First-principles data

compound	space group	theory	result
monoclinic Sn<sub>2</sub>Co<sub>2</sub>Y<sub>2</sub>C	C2/m	r²SCAN	Co–C nearest-neighbor distance 1.70 Å; Co–Sn nearest-neighbor distance 2.48 Å; Y–C nearest-neighbor distance 2.67 Å
triclinic PdCu<sub>2</sub>KBr<sub>8</sub>	P-1	r²SCAN+rVV10	Cu–Br nearest-neighbor distance 2.34 Å; Pd–Br nearest-neighbor distance 2.53 Å; K–Br nearest-neighbor distance 3.29 Å
tetragonal WFr<sub>2</sub>F<sub>6</sub>	I4/mmm	r²SCAN+U	W–F nearest-neighbor distance 1.96 Å; Fr–F nearest-neighbor distance 3.25 Å
BaSrCa2Se4	P2/m, #10	r²SCAN+rVV10	Ca–Se nearest-neighbor distance 2.98 Å; Sr–Se nearest-neighbor distance 3.14 Å; Ba–Se nearest-neighbor distance 3.20 Å
orthorhombic AuLaBaSeS<sub>2</sub>	Cmcm	r²SCAN+rVV10	Au–S nearest-neighbor distance 2.49 Å; Au–Se nearest-neighbor distance 2.69 Å; La–S nearest-neighbor distance 2.93 Å; Ba–Se nearest-neighbor distance 3.20 Å
monoclinic C<sub>16</sub>H<sub>21</sub>NO<sub>2</sub>	P2<sub>1</sub>	r²SCAN+rVV10	C–H nearest-neighbor distance 1.08 Å; C–O nearest-neighbor distance 1.23 Å; C–N nearest-neighbor distance 1.36 Å; shortest C–C distance 1.39 Å
ScHf3Ru4	Pmmm	r²SCAN	Hf–Ru nearest-neighbor distance 2.76 Å; Sc–Ru nearest-neighbor distance 2.79 Å
triclinic C<sub>35</sub>H<sub>24</sub>Cu<sub>2</sub>N<sub>2</sub>O<sub>14</sub>	P-1	r²SCAN+rVV10	H–C nearest-neighbor distance 1.08 Å; C–O nearest-neighbor distance 1.16 Å; N–C nearest-neighbor distance 1.33 Å; shortest C–C distance 1.39 Å; Cu–O nearest-neighbor distance 1.96 Å
hexagonal Sc<sub>4</sub>AlC<sub>2</sub>Bi	P-6m2	r²SCAN	Sc–C nearest-neighbor distance 2.26 Å; Sc–Al nearest-neighbor distance 3.11 Å; Sc–Bi nearest-neighbor distance 3.20 Å
tetragonal Y<sub>3</sub>Ge	P4<sub>2</sub>/n	r²SCAN	Y–Ge nearest-neighbor distance 3.00 Å
triclinic Pu<sub>4</sub>RbO<sub>12</sub>	P-1	r²SCAN+U	Pu–O nearest-neighbor distance 1.83 Å; Rb–O nearest-neighbor distance 2.91 Å
hexagonal Al<sub>12</sub>Pt<sub>7</sub>La<sub>2</sub>	P-6	r²SCAN	Pt–Al nearest-neighbor distance 2.49 Å; La–Pt nearest-neighbor distance 3.22 Å; La–Al nearest-neighbor distance 3.25 Å